DFT results

Within r2SCAN, berlinite AlPO4 (P3121) is found to have an electron effective mass of 0.51 m0.
Within LDA, ordered Ga₀.₅Al₀.₅N (P3m1) is found to have an electron effective mass of 0.25 m0.
Within PBEsol, CaZn₃O₄ (I4̄2m) (uniaxial [100] strain of +1%) is found to have an electron effective mass of 0.26 m0.
ordered La₄N₂S₁.₅Se₁.₅ (Pm) was studied in revPBE, where its electron effective mass equals 0.89 m0.
Within PBE, cubic perovskite YAlO₃ is found to have an electron effective mass of 0.46 m0.
Within LDA, Pb2HfSnO6 (P4mm) is found to have an electron effective mass of 0.39 m0.
Within r2SCAN, GeSi₂O₆ (C2) ((001)-plane biaxial strain: +3%) is found to have an electron effective mass of 0.53 m0.
Within PBE, HfSnPt₂S₈ (C2/m) (at the lattice parameters of TiSnPt₂S₈) is found to have an electron effective mass of 0.37 m0.
Within PBE, ordered CaZr₀.₅Hf₀.₅O₃ (R3m) is found to have an electron effective mass of 0.48 m0.
Within PBE, CsTlTiF₆ (P3m1) (under uniaxial strain of -3% in the [112̄0] direction, other dimensions fixed) (remark: doubtful) is found to have an electron effective mass of 7.29 m0.
Li₄SrCS (P6̄m2) was studied in PBE (remark: doubtful: the gap is so narrow that the bands may be inverted), where its electron effective mass equals 0.26 m0.
Within r2SCAN, ordered CuIn₀.₅Ga₀.₅O₂ (C2/m) (at 5 gigapascals) is found to have an electron effective mass of 0.48 m0.
Within PBE, InScO₃ (C2/m) is found to have an electron effective mass of 0.42 m0.
SnWS₅ (C2) (+4.5% [010]/[100] shear strain) was studied in PBEsol (remark: doubtful: the cells may differ in a second way, such as a distortion that only some of them made, so their differences needn't come from the stated change), where its electron effective mass equals 0.65 m0.
Within PBE, CsScOS (Pmm2) (remark: doubtful) is found to have an electron effective mass of 0.52 m0.
When unstrained TiO2 (anatase, I41/amd) is measured, the electron mass is 1 m_e (approximate). TiO₂ (Pnma) (ε_biax = +3% in the (001) plane, all other strains zero) was studied in PBE, where its electron effective mass equals 0.99 m0.